{"compound": "a-SiO₂ (4.1 OH/nm²)", "system": "Mo(CO)6 adsorbed on a full inhibitor layer of trimethoxy(propyl)silane (bound by Si(nPr)(OMe)3 + H* → SiC5H13O2* + CH4O; 2.8 per nm²), less one molecule per cell,, 1.45 nm² cell, gas at 10 Pa", "method": "transition-state theory on ωB97M-V//r2SCAN+rVV10", "remark": "not checked against measurements; one patch of a glass that a learned potential made; the slab has a lower form; with estimated vibrations", "log10(equilibrium coverage) of the molecularly adsorbed species at 250 °C, as a fraction of sites and with reactions neglected": -6.0}
{"compound": "amorphous InGaZnO4", "system": "O atom (bonded to 1 In and 3 Zn; 3.01 Å from the defect) at an O vacancy holding two H (charge +2; as one H on metal and a hydroxyl; the missing O was bonded to 3 In and 1 Ga; nearest metals In at 2.1 Å, In at 2.2 Å, Ga at 2.3 Å, In at 2.4 Å and Ga at 3.4 Å)", "method": "HSE06 on r2SCAN geometries", "remark": "such values missed their lab check; a learned potential made the glass", "oxygen-17 quadrupolar coupling C_Q [MHz]": 1.16}
{"compound": "gas-phase dissociative electron attachment e⁻ + ZnEt2(PMe3) → ZnEt(PMe3)⁻ (as loosely held pieces) + C2H5", "method": "B2GP-PLYP-D3(BJ)//ωB97X-D3(BJ)", "remark": "not checked against measurements", "thermodynamic threshold (T = 0 K) [eV]": 2.16}
{"compound": "zinc-blende indium monophosphide", "system": "Ni dopant on an In site, with the pure elements as reservoirs", "method": "r2SCAN+rVV10 with HSE06 band edges", "remark": "not checked against measurements", "ΔH_f (E_F = E_VBM + E_g/2) [eV]": 1.66, "energetically most favorable charge state, Fermi level halfway between VBM and CBM [e]": -1}
{"compound": "gas-phase reaction MgCp2(py) → MgCp2 + pyridine", "system": "py: pyridine", "method": "PBE0-D3(BJ)", "remark": "not checked against measurements", "ΔH_diss(298 K) of the bond [kJ mol⁻¹]": 38.3, "ΔS_rxn at 298 K and 1 bar [J/(mol K)]": 144}
{"compound": "O-O dimer formed by self-trapped holes (peroxide, defect charge +2) in a-Ga₂O₃", "system": "on atoms within a few Å of an O site at the top of the valence band, originally bonded to Ga at 1.84 Å, Ga at 1.90 Å", "method": "DD-PBE0", "remark": "a learned potential made the glass; not checked against measurements, and a related check on crystals missed; a single hole may be bound too weakly; one site in one model; includes a lasting rearrangement of the glass", "effective U parameter (correlation energy) [eV]": 0.02}
{"compound": "rutile TiO2", "space_group": "P42/mnm", "system": "Fe on Ti's site, charge 0, spin 2, about D2h symmetry, nucleus: Ti with 6 O at 1.93 to 1.99 Å, 2.9 Å from the atom with the most spin, mean of 2 alike", "method": "DD-PBE0 on HSE06 geometries", "remark": "hardly checked against measurements for such a metal", "isotropic part of the ⁴⁷Ti hyperfine tensor [MHz]": -2.05, "dipolar hyperfine constant T for ⁴⁷Ti (A∥ = a_iso + 2T) [MHz]": -0.32}
{"compound": "MoO₂Cl₂/β-Mo₂N(001) (mixed Mo/N termination)", "method": "r2SCAN+rVV10//rev-vdW-DF2", "remark": "the same calculation in rev-vdW-DF2 missed its lab check on binding energies", "G_ads (harmonic), 10 Pa, 200 °C [eV]": -4.54, "G_ads (harmonic), 10 Pa, 300 °C [eV]": -4.23, "G_ads (harmonic), 10 Pa, 400 °C [eV]": -3.93}
{"compound": "intermediate minimum along the reaction coordinate for Zr–O scission by HBr in the water-solvated ZrO₂ model cluster Zr(OH)₃-OZr(OH)₃", "system": "3 further explicit waters, etchant at 1 mol/L, its parts already together, a path on which the metal first binds the new group; at this point: with the bond whole and a new group other than water on the metal", "method": "ωB97M-V/SMD//B3LYP-D4", "Zr(central)–O(leaving) Wiberg index": 0.48, "IAO net charge q(Zr) of the central atom [e]": 1.64, "IAO atomic charge on the departing O atom [e]": -0.82, "Wiberg bond order of the new Zr–Br bond": 0.51}
{"compound": "cubic gallium monoarsenide", "system": "arsenic–gallium divacancy, charge -1, spin 1/2, about Cs symmetry, nucleus: Ga with 4 As at 2.46 Å, 4.03 Å from the atom with the most spin, mean of 2 alike", "method": "DFT-HSE06", "remark": "this charge is never the stable one", "Voronoi spin population of the atom [electrons]": 0.019, "s-orbital spin population in the atom's PAW sphere [electrons]": 0.005, "integrated p spin density inside the atomic PAW sphere [electrons]": 0.009, "d contribution to the site's PAW-sphere spin magnetisation [electrons]": 0.003}
{"compound": "gaseous GeH2Ph", "system": "name: dihydrido(phenyl)germanium", "method": "ωB97M-V//ωB97X-D3(BJ)", "germanium 4p content of the orbital vacated by vertical electron removal [%]": 64, "carbon 2p content of the orbital vacated by vertical electron removal [%]": 18, "germanium 4s content of the orbital vacated by vertical electron removal [%]": 8, "hydrogen 1s content of the orbital vacated by vertical electron removal [%]": 6, "root-mean-square radius of the orbital emptied on vertical ionisation [Å]": 2.1}
{"compound": "Hf₀.₅Zr₀.₅O₂, tetragonal, S.G. P42/nmc, 9.38% of cation sites occupied by Si", "system": "stress-free, one quasi-random Zr15Hf14Si3O64 cell", "method": "DFT-r2SCAN", "remark": "not checked against measurements; the tetragonal cell is distorted, and is tetragonal only on average", "shortest edge length of the pseudo-cubic unit cell [Å]": 5.038, "intermediate axis length of the pseudocubic unit cell [Å]": 5.039, "longest pseudocubic axis [Å]": 5.262}
{"compound": "zinc- and germanium-codoped wurtzite AlN, with 4.17% and 4.17% of cation sites occupied, respectively", "system": "stress-free, one quasi-random Al44Zn2Ge2N48 cell, single domain", "method": "DFT-r2SCAN", "remark": "not checked against measurements", "piezoelectric tensor component e33 [C/m2]": 1.39, "piezoelectric tensor component e31 [C/m2]": -0.56, "piezoelectric tensor component e15 [C/m2]": -0.30, "clamped-film piezoelectric coefficient e31,f [C/m2]": -0.93}
{"compound": "3R-stacked bilayer WSe₂ (AbA BcB)", "system": "sites lettered from the bottom, anions in capitals, in an applied vertical field D/ε0, positive upward, atoms held fixed, steps are vacuum above minus below, without the applied field's own drop", "method": "r2SCAN+rVV10", "remark": "not checked against measurements", "ΔV at D/ε_0 = -2 V/nm [mV]": -2262.3, "ΔV at D/ε_0 = -1 V/nm [mV]": -1155.0, "ΔV at D/ε_0 = -0.4 V/nm [mV]": -490.8, "ΔV at D/ε_0 = 0 V/nm [mV]": -47.8, "ΔV at D/ε_0 = 0.4 V/nm [mV]": 394.9, "ΔV at D/ε_0 = 1 V/nm [mV]": 1059.3}
{"compound": "reaction H2* + Br* → HBr* + H* on Si-terminated TiSi(210) (axes b < c < a)", "method": "RPBE//rev-vdW-DF2", "ΔE‡ from the separately adsorbed reactants [eV]": 1.52}
{"compound": "bare W(110)", "system": "Mo(CO)6 adsorbed on a full inhibitor layer of isopropanol (bound by iPrOH → C3H7O* + ½ H2; 4.0 per nm²), 1.48 nm² cell", "method": "rev-vdW-DF2//r2SCAN+rVV10", "remark": "not checked against measurements; it binds more strongly between the inhibitors", "molecular ΔE_ads (negative for binding) [eV]": -0.33}
{"compound": "Ru(0001) clean surface", "system": "reaction WF5* → WF4* + F* (further dissociation; following WF6 → WF5* + F*; the grafted W is bonded to three Ru of the surface), 1.01 nm² cell", "method": "RPBE//r2SCAN+rVV10", "remark": "not checked against measurements", "energy barrier [eV]": -0.06, "reverse activation energy [eV]": 0.42, "ΔE‡_overall, largest rise from any state to a subsequent one [eV]": 0.00}
{"compound": "wurtzite beryllium monoxide", "system": "Ta dopant on a Be site", "method": "r2SCAN with HSE06 band edges", "remark": "an unsure finite-size correction; such peaks were too low in GaN", "photoluminescence peak energy for radiative recombination of a conduction-band electron with the defect in charge state +2 [eV]": 3.90}
{"compound": "tetragonal NbAl₃ (niobium trialuminide)", "space_group": "I4/mmm", "system": "(101) slab, outer planes as cut: Al/Al/Al/Nb at depths of 0.0/0.9/1.8/2.6 Å, axes: 3.8 × 3.8 × 8.6 Å", "method": "rev-vdW-DF2", "remark": "not checked against measurements", "surface energy σ (at mid-range chemical potentials) [J m⁻²]": 1.93, "surface energy σ (Al-poor limit) [J m⁻²]": 2.27, "surface energy σ (Al-rich limit) [J m⁻²]": 1.60}
{"compound": "decomposition PtF₄* → PtF₃* + F* over Si-terminated PtSi(011), indexed with b < a < c", "method": "harmonic transition-state theory on RPBE//rev-vdW-DF2", "remark": "further bonds break past the saddle", "log10(k_f/s⁻¹) at 200 °C": 11.3, "log10(k_f/s⁻¹) at 300 °C": 11.5, "log10(k_f/s⁻¹) at 400 °C": 11.7, "log10 of the reverse reaction rate per site in s⁻¹ at unit coverages and 300 °C": -4.5}
{"compound": "hexagonal HfMoP", "space_group": "P-62m", "method": "DFT-r2SCAN", "unit cell dimension a [Å]": 6.902, "c lattice constant [Å]": 3.405}
{"compound": "tetragonal CuAl₂ (copper dialuminide)", "space_group": "I4/mcm", "system": "Pd dopant on a Cu site, rich limits set by the pure elements or spontaneous vacancies, ignoring other compounds", "method": "RPBE on r2SCAN geometries", "remark": "not checked against measurements", "heat of solution of bulk palladium at the Cu-rich limit [eV]": -1.11, "heat of solution of bulk palladium at the Al-rich limit [eV]": -1.56}
{"compound": "AlN(10-10), with one NH2 on each top Al and one H on each top N", "system": "band of the scissor of NH2 bonded to Al (one mode per cell) at the reacting site after the step N-H* + SiMe3(NMe2) → N-SiMe3* + HNMe2, 0.9 nm² cell", "method": "DFT-PBEsol", "remark": "not checked against measurements; the product may have lower forms", "IR intensity per cell from the dynamic dipole normal to the surface [km/mol]": 4.3}
{"compound": "Al(CH₃)Br₂(ads) → AlBr₂(ads) + CH₃(ads) on Al₃Ta(110) with Al termination", "method": "optB88-vdW//rev-vdW-DF2", "remark": "this method puts whole depositions too far uphill", "reaction energy relative to isolated adsorbed species, without coadsorbate interactions [eV]": 0.57}
{"compound": "rhombohedral aluminium trifluoride", "system": "S dopant on a F site", "method": "DFT-r2SCAN", "unpaired-spin count for q = -1": 0.0}
{"compound": "Zn-doped GaN (P63mc, 2.08% of Ga sites substituted, 9.2×10²⁰ cm⁻³)", "system": "periodic array of neutral dopants, at the undoped r2SCAN lattice, no spin-orbit coupling", "method": "HSE06 on r2SCAN geometries", "remark": "not checked against measurements", "rms hole–defect scattering matrix element of the dopant multiplied by supercell volume Ω, for q = 0.61 Å⁻¹ at 0.17 eV from the valence band maximum [eV Å³]": 61}
{"compound": "gas-phase dissociative ionization e⁻ + ZrCl(NMe2) → Zr(NMe2) + Cl⁺ + 2 e⁻", "method": "ωB97M-V//ωB97X-D3(BJ)", "remark": "not checked against measurements; a ground state's spin is unsure", "thermodynamic threshold (T = 0 K) [eV]": 18.16}
{"compound": "2H-tungsten(IV) sulfide", "space_group": "P6₃/mmc", "system": "Ar interstitial defect", "method": "DFT-HSE06", "remark": "a lower state may be missing; this method missed its lab check", "only stable charge state [e]": 0.00}
{"compound": "polar o-ZrO₂ co-doped on the cation sublattice with Al (12.5%) and Nb (12.5%)", "system": "stress-free, one quasi-random Zr24Al4Nb4O64 cell, single domain, axis 1 the long one and 3 along the polarization as counted from fluorite", "method": "DFT-PBEsol", "remark": "not checked against measurements; uncertain, as one strain is very soft", "piezoelectric coefficient d33 [pm/V]": -3.0, "piezoelectric coefficient d31 [pm/V]": -10.8, "piezoelectric coefficient d32 [pm/V]": -2.3, "piezoelectric coefficient d15 [pm/V]": -11.0, "piezoelectric coefficient d24 [pm/V]": 10.0}
{"compound": "hydrogen interstitial (H_i) in amorphous In-Ga oxide with In:Ga = 1:2", "system": "charge -1, as a hydroxyl whose O is bonded to Ga at 1.91 Å, In at 2.25 Å, In at 2.61 Å, with the next O 1.87 Å from H", "method": "DFT-r2SCAN", "remark": "a learned potential made the glass; this method's wavenumbers just missed their lab check", "harmonic ν(O-H) [cm⁻¹]": 3338, "O–H bond length [Å]": 0.986, "net charge on H by Bader partitioning [e]": 0.62}
{"compound": "gas-phase reaction CH3CH2NHCH3 → CH3NH2 + C2H4", "method": "optB88-vdW//PBE0-D3(BJ)", "remark": "not checked against measurements", "ΔH_rxn at 298 K [kJ mol⁻¹]": 77.6}
{"compound": "outward diffusion of O at the Nb(110) surface", "system": "1.6 O atoms/nm², from its most stable site 2.15 to 4.3 Å deep to that up to 2.15 Å deep", "method": "RPBE + harmonic transition-state theory on rescaled rev-vdW-DF2 geometries and vibrations", "log₁₀(k/s⁻¹) at 200 °C": -1.8, "log₁₀(k/s⁻¹) at 300 °C": 0.8, "log₁₀(k/s⁻¹) at 400 °C": 2.6}